tantalum vanadium carbide Ta3V2C5 (space group #12), point defect P(C) (next to 3 Ta and 3 V), sublattice concentration 1/15 | GGA-PBEsol | near-Fermi-level density of states (DOS, window half-width ≈ 0.4 eV): 0.377 states/eV per atom
Y2CoPtC (space group P4/mmm), Zn substituting for Co, 1 in 6 | HSE12 | near-Fermi-level density of states (DOS, window half-width ≈ 0.4 eV): 0.356 states/eV per atom
AgCu4Sn intermetallic (space group #216) | GGA-PBEsol | near-Fermi-level density of states (DOS, window half-width ≈ 0.4 eV): 0.366 states/eV per atom
Hf5Fe2Au (space group I4/mcm) | HISS | near-Fermi-level density of states (DOS, window half-width ≈ 0.4 eV): 0.552 states/eV per atom
In3B2P2As3 (space group #8), point defect Si(P) (3-fold site), sublattice concentration 1/6 | r²SCAN+SOC | near-Fermi-level density of states (DOS, window half-width ≈ 0.4 eV): 0.120 states/eV per atom
TiRhPdGa intermetallic (space group #119) | HSE06 hybrid DFT (remark: doubtful: the average over energy may be far from the value at the Fermi level itself, and can even change the other way) | near-Fermi-level density of states (DOS, window half-width ≈ 0.4 eV): 0.206 states/eV per atom
ZrVB4 (space group P6/mmm), Hf substituting for Zr, 1 in 4 | HSE06 hybrid DFT | near-Fermi-level density of states (DOS, window half-width ≈ 0.4 eV): 0.261 states/eV per atom
Nb2Cr3Co (space group R-3m), Cu substituting for Co, 1 in 4 | r2SCAN meta-GGA | near-Fermi-level density of states (DOS, window half-width ≈ 0.4 eV): 1.182 states/eV per atom
ordered SrCuSb0.75As0.25 (space group #107) | GGA-PBEsol | near-Fermi-level density of states (DOS, window half-width ≈ 0.4 eV): 0.163 states/eV per atom | alloy formation enthalpy from the P4/nmm parent compounds SrCuAs and SrCuSb: 1.350 meV/atom
W2Ru2Cu3Ni intermetallic (space group #69) | GGA-PBEsol | near-Fermi-level density of states (DOS, window half-width ≈ 0.4 eV): 0.743 states/eV per atom | G_VRH: 68.50 GPa | Hill-averaged Young's modulus: 188.8 GPa | ω_max(Γ) of the simulation cell: 245.9 cm^-1 | alloy formation enthalpy from the P4/mmm parent compounds WRuNi2 and WRuCu2: 8.335 meV/atom | νH: 0.378
RhPt4Cu7 intermetallic (space group #164), point defect Au(Cu) (site 4 of 4), 14.3% Au doping | r2SCAN meta-GGA | near-Fermi-level density of states (DOS, window half-width ≈ 0.4 eV): 0.563 states/eV per atom
V4W3Cr intermetallic (space group #123) | r2SCAN meta-GGA | near-Fermi-level density of states (DOS, window half-width ≈ 0.4 eV): 0.911 states/eV per atom
Ba2PbRuO6 (space group I4/m) | r2SCAN meta-GGA | near-Fermi-level density of states (DOS, window half-width ≈ 0.4 eV): 0.138 states/eV per atom | spin polarization near the Fermi level: 2.64 % | largest on-site spin moment: 1.839 μB
Sc5Pd4Au intermetallic (space group #123) | r²SCAN+SOC | near-Fermi-level density of states (DOS, window half-width ≈ 0.4 eV): 0.660 states/eV per atom
CaInN (space group P4/nmm), neutral N vacancy, 24-atom cell | DFT-LDA | near-Fermi-level density of states (DOS, window half-width ≈ 0.4 eV): 0.138 states/eV per atom
Ta2MoPt (space group P4/mmm) | HSE06 hybrid DFT | near-Fermi-level density of states (DOS, window half-width ≈ 0.4 eV): 0.626 states/eV per atom
cesium lithium mercury fluoride CsLiHgF6 (space group #149), point defect F(i) (q = 0), supercell size: 27 atoms | r²SCAN+SOC (remark: doubtful: the cells may differ in a second way, such as a distortion that only some of them made, so their differences needn't come from the stated change) | near-Fermi-level density of states (DOS, window half-width ≈ 0.4 eV): 0.415 states/eV per atom
W2V2CN3 (space group #42), point defect P(N) (next to 4 V and 2 W), sublattice concentration 1/9 | GGA-PBEsol | near-Fermi-level density of states (DOS, window half-width ≈ 0.4 eV): 0.284 states/eV per atom
ordered ZrBr1.5Cl1.5 (space group #189), point defect S(Cl), sublattice concentration 1/9 | rVV10 | near-Fermi-level density of states (DOS, window half-width ≈ 0.4 eV): 0.225 states/eV per atom
HfTiCN (space group #25), point defect Bi(Ti) (next to 2 C and 4 N), sublattice concentration 1/8 | SCAN+rVV10 | near-Fermi-level density of states (DOS, window half-width ≈ 0.4 eV): 0.238 states/eV per atom
Hf3B2Bi (space group P63/mmc), neutral Bi vacancy, 36-atom cell | r²SCAN+SOC | near-Fermi-level density of states (DOS, window half-width ≈ 0.4 eV): 0.361 states/eV per atom
WMnRu2 intermetallic (space group #225), point defect Mo(W), sublattice concentration 1/8 | GGA-PBEsol | near-Fermi-level density of states (DOS, window half-width ≈ 0.4 eV): 0.614 states/eV per atom | spin polarization near the Fermi level: 18.51 % | net magnetic moment of the simulation cell (spin only): 35.71 μB | largest on-site spin moment: 3.518 μB
BaPtGaSn2 intermetallic (space group #107), point defect Eu(Ba), sublattice concentration 1/5 | PBEsol+SOC | near-Fermi-level density of states (DOS, window half-width ≈ 0.4 eV): 0.536 states/eV per atom | net magnetic moment of the simulation cell (spin only): 6.742 μB | largest on-site spin moment: 6.503 μB | maximum absolute m_orb over all atomic sites: 0.391 μB
manganese hafnium arsenide MnHfAs2 (space group #164), point defect V(Mn) (q = 0), supercell size: 32 atoms | GGA-PBEsol | near-Fermi-level density of states (DOS, window half-width ≈ 0.4 eV): 0.496 states/eV per atom | spin polarization near the Fermi level: -8.98 % | net magnetic moment of the simulation cell (spin only): 22.1 μB | largest on-site spin moment: 3.288 μB